Computed values

DFT (PBEsol) run on MoZr2N in Immm, orthorhombic finished: volume = 16.2 Å^3/atom
DFT (r2SCAN) run on Nb4VCrC2N4 in Cm, monoclinic, under biaxial strain of -1.5% in the (100) plane finished: DOS near E_F (about ±0.4 eV) = 0.359 states/eV per atom, energy relative to the unstrained structure = 10.39 meV atom⁻¹, average in-plane stress (tensile positive) = -11.19 GPa
DFT (LDA) run on PdPtNi2 in P4/mmm, tetragonal (remark: doubtful) finished: enthalpy of formation = -0.02 eV per atom
DFT (PBEsol) run on Ga2Al2N3As in Cmm2, orthorhombic finished: incompressibility = 141 GPa
DFT (PBEsol) run on ZnNi2Sb in Fm-3m, on the lattice of MgNi2Sb finished: lowest zone-center optical phonon frequency (negative if imaginary) = 96.00 cm-1
HSE12 run on BaAuGe3 in I4mm finished: volume = 22.5 Å^3/atom
DFT (r2SCAN) run on InAl3As4 in P-43m, +0.8% uniaxial strain along [001] finished: ρ_calc = 4.252 g cm⁻³, mean nearest-neighbour (NN) spacing = 2.489 Å, shortest bond length from Al to its first coordination sphere = 2.471 Å, longest Al bond length in the first coordination shell = 2.472 Å, average transverse strain = -0.261 %
DFT (r2SCAN) run on CoGe2 in Pnnm, orthorhombic finished: ρ_calc = 7.548 g cm⁻³, mean nearest-neighbour (NN) spacing = 2.362 Å, cell parameter a = 5.664 Å, b-axis length = 5.766 Å, unit-cell parameter c = 2.751 Å, Co-site bond length averaged over the 6 nearest neighbours = 2.374 Å [experiment: CoGe2 (face-centered orthorhombic): density = 7.5 g/cm³]
DFT (r2SCAN) run on Ru2PtNi in Cmmm, orthorhombic, under biaxial strain of +0.8% in the (100) plane finished: DOS near E_F (about ±0.2 eV) = 1.412 states/eV per atom, average Fermi velocity = 3.740 10⁵ m/s, intraband plasma frequency ω_p (isotropic average) = 7.587 eV, orientation-averaged ρλ product = 4.240 10⁻¹⁶ Ω m², energy relative to the unstrained structure = 2.357 meV atom⁻¹, average in-plane stress (tensile positive) = 3.410 GPa
WC run on NbAu2Ag in P4/mmm finished: volume = 17.2 Å^3/atom
DFT (LDA) run on Ru2RhAg in Pmmm, orthorhombic finished: volume = 13.9 Å^3/atom
DFT (PBEsol) run on LiAlTe2 in P-3m1, trigonal finished: direction-averaged hole mass m_h (harmonic mean) = 0.334 m₀, G_H = 23.34 GPa, aggregate Young's modulus Y (VRH) = 58.81 GPa, second-order elastic constant C11 = 90.44 GPa, second-order elastic constant C12 = 33.64 GPa
DFT (PBEsol) run on Ag3Al in P63/mmc, hexagonal finished: room-temperature resistivity = 6.2 micro-ohm cm [experiment: Ag3Al (P4332): resistivity = 36.4 μΩ cm (298 K)]
DFT (LDA) run on AlBP2 in R3m, rhombohedral finished: calculated energy gap = 0.31 eV
DFT (PBEsol) run on BaSrTe2 in P4/mmm, at 1 GPa finished: volume = 38.1 Å^3/atom
hybrid DFT (HSE06) run on Sr2OIBr in Ima2, orthorhombic finished: calculated energy gap = 4.70 eV
vdW-DF-cx run on Sc2In3GaN6 in C2/m, monoclinic finished: calculated energy gap = 1.40 eV
DFT (LDA) run on LuHfN in P-6m2, hexagonal finished: DOS near E_F (about ±0.2 eV) = 0.365 states/eV per atom
DFT (PBEsol) run on Ag5Cu4 in I4/mmm, tetragonal finished: lowest zone-center optical phonon frequency (negative if imaginary) = 85.81 cm-1
DFT (LDA) run on B2 TiRu in Pm-3m finished: DOS near E_F (about ±0.4 eV) = 0.297 states/eV per atom
DFT (PBEsol) run on Sr2YBiO6 in C2/m, monoclinic finished: average electron effective mass = 0.50 m₀
DFT (r2SCAN) run on SrOs2O6 in P-31m, trigonal, under biaxial strain of +0.5% in the (0001) plane finished: volume = 13.9 Å^3/atom
MACE-MPA-0 (machine-learned potential) run on PbZn4SSe4 in R3m, rhombohedral finished: volume = 25.5 Å^3/atom
DFT (PBEsol) run on Hg2Zn2Se3Te in Cm, on the lattice of Cd2Zn2Se3Te (remark: without LO-TO splitting) finished: highest phonon wavenumber at q = 0 (without LO–TO splitting) = 215 cm-1
hybrid DFT (HSE06) run on TiTaMo6 in Amm2, orthorhombic finished: enthalpy of formation = -0.11 eV per atom
DFT (PBEsol) run on Mg2Cd3S5 in R3m, +1.5% biaxial strain in the (0001) plane, other dimensions held finished: static ε_r = 8.7
r2SCAN+D3(BJ) run on CO2 in Pna21 (remark: doubtful: it includes the strain energy of another functional's geometry) finished: enthalpy of formation = -0.98 eV per atom
DFT (PBEsol) run on V6Mo3AlZn2 in Immm, orthorhombic finished: incompressibility = 197 GPa
rVV10 run on LiCuHfBr6 in R3, rhombohedral, +0.75% [1-100]/[0001] shear strain (remark: without LO-TO splitting) finished: highest phonon wavenumber at q = 0 (without LO–TO splitting) = 240 cm-1
hybrid DFT (HSE06) run on Au2Ag8InSb in C2/m, at 10 GPa (remark: doubtful) finished: DOS near E_F (about ±0.4 eV) = 0.195 states/eV per atom
hybrid DFT (HSE06) run on Ge3Si7 in Imm2, -0.5% uniaxial strain along [010] finished: cell parameter a = 3.894 Å, b-axis length = 3.875 Å, unit-cell parameter c = 27.58 Å, ρ_calc = 3.307 g cm⁻³, mean nearest-neighbour (NN) spacing = 2.374 Å, shortest bond length from Ge to its first coordination sphere = 2.387 Å
DFT (PBEsol) run on Cd2Hg2ZnTe5 in R3m finished: volume = 33.0 Å^3/atom